MACE-MPA-0 (machine-learned potential) gives Hf2RhAl3 (R-3m, #166) (remark: without LO-TO splitting) a highest Γ-point phonon frequency of 384 1/cm.